Ga₂ScBN₄ (space group Pm, no. 6); PET-MAD-S 1.6 (machine-learned potential); ΔEf -0.89 eV per atom
Mg₂PCl (space group R3m, no. 160); r²SCAN (remark: doubtful: it includes the strain energy of another functional's geometry); ΔEf -1.02 eV per atom
NiCoF₆ (space group P4₂nm, no. 102); PBE+U; ΔEf -2.03 eV per atom
AsGe₂BiSe₅ (space group P3m1, no. 156); r²SCAN (remark: doubtful: it includes the strain energy of another functional's geometry); ΔEf -0.17 eV per atom
GdIr3Ga7 (space group R-3c); PBE+U; ΔEf -0.52 eV per atom
V2O2Te (space group I41md); SCAN (remark: doubtful: it includes the strain energy of another functional's geometry); ΔEf -1.61 eV per atom
Zr₃Sn₃P₅N₃ (space group P6̄, no. 174); MACE-MPA-0 (machine-learned potential); ΔEf -0.23 eV per atom
zinc-blende gallium(III) phosphide; LDA; ΔEf -0.42 eV per atom [observed: formation enthalpy -102.5 kJ/mol (cubic, 298 K)]